We ran GGA-PBEsol on FeNi(10-10) (R-3m, rhombohedral) (thickness t = 3.6 Å) and found that its WF is 4.67 eV.
When C2SiTa(11-20) (R3m, rhombohedral) (thickness t = 9.6 Å) is calculated with GGA-PBE, the WF is 3.77 eV.
When a (001)-oriented film of hafnium disilicide (around 9 Å in thickness) is calculated with PBE+SOC, the WF is 4.32 eV.
We ran GGA-PBEsol on GeSiTi2(11-20) (P-6m2, hexagonal) (thickness t = 3.5 Å) and found that its WF is 4.47 eV.
When cobalt(111) (Fd-3m, cubic) (thickness t = 5.6 Å) is calculated with GGA-PBE, the WF is 4.96 eV. Experimentally, Co (P63/mmc) has a work function of 4.97 eV (photoelectric).
When SiSn(001) (Pmma, orthorhombic) (H-capped slab of thickness 18.1 Å) is calculated with GGA-PBEsol, the WF is 4.17 eV.
When the (11-20) surface of RhCo (P-6m2) (5.3 Å film) is calculated with GGA-PBE, the WF is 4.53 eV.
When a (001)-oriented film of Al3Ru2 (around 7 Å in thickness) is calculated with GGA-PBEsol, the WF is 3.43 eV.
When Co2FeSi(110) (Fm-3m, cubic) (thickness t = 7.8 Å) is calculated with r²SCAN, the WF is 4.87 eV.
When zirconium cobalt hydride(100) (Cmcm, orthorhombic) (thickness t = 3.5 Å) is calculated with LDA, the WF is 4.04 eV.
We ran RPBE+U on Fe2HfMoSb2(11-20) (R3m, rhombohedral) (thickness t = 6.3 Å) (remark: doubtful) and found that its WF is 3.96 eV.
When the (100) surface of W2MoSi6 (Fmmm) (9.1 Å film) is calculated with r²SCAN, the WF is 4.27 eV.
We ran GGA-PBEsol on CMoN2Ta2(010) (Amm2, orthorhombic) (thickness t = 13.6 Å) and found that its WF is 4.44 eV.
We ran HSE on the (010) surface of Si3GeC2 (Cc) (5.1 Å film) and found that its WF is 5.30 eV.
When AuPt(110) (P4/mmm, tetragonal) (thickness t = 12.1 Å) is calculated with GGA-PBE, the WF is 5.49 eV.
When Al2CNTi4(10-10) (P-3m1, trigonal) (thickness t = 5.2 Å) is calculated with GGA-PBE, the WF is 4.06 eV.
When CoRe3(10-10) (P6_3/mmc, hexagonal) (thickness t = 13.8 Å) is calculated with r²SCAN+rVV10, the WF is 4.85 eV.
When the (0001) surface of TiW4 (R-3m) (9.2 Å film) is calculated with revPBE, the WF is 3.51 eV.
We ran LDA on the (100) surface of PtNi6 (C2/m) (9.9 Å film) and found that its WF is 5.09 eV.
We ran GGA-PBE on D019 Co3Mo(10-10) (P6_3/mmc, hexagonal) (thickness t = 8.8 Å) and found that its WF is 4.59 eV.
We ran optB86b-vdW on Si2TaTi(11-20) (R-3m, rhombohedral) (thickness t = 7.2 Å) and found that its WF is 4.70 eV.
We ran GGA-PBE on a (111)-oriented film of Ir3Zr (around 9 Å in thickness) and found that its WF is 4.73 eV.
We ran GGA-PBEsol on the point defect S_P in a sheet of AgBiClP (+1% in-plane biaxial strain, 25% S doping) (remark: doubtful) and found that its WF is 3.91 eV.
When Ni2PdPtSi2(11-20) (P3m1, trigonal) (thickness t = 5.8 Å) is calculated with LDA, the WF is 5.21 eV.